Computed values

We ran r²SCAN+rVV10 on CaOsPtSi2 (I-4m2) and found that its 589 nm reflectivity is 49.54 %, its 589 nm refractive index is 3.183, its optical extinction coefficient at a wavelength of 589 nm is 2.781, its 193 nm refractive index is 1.941 and its optical extinction coefficient at a wavelength of 193 nm is 1.762. We ran MACE-MPA-0 (machine-learned potential) on CuPt₈ (I4/mmm, No. 139) and found that its lowest q = 0 optical phonon frequency ν_opt (minus sign if imaginary) is 77.63 cm^-1. When GaNbHf₂ (Cmcm, No. 63) (on the lattice of Hf2NbAl) is calculated with r²SCAN, the Debye temperature from elastic constants is 261.2 K. When C₁₀H₆Te₂ (P1̄, No. 2) is calculated with M06-HF, the theoretical direct gap E_g,dir is 8.025 eV.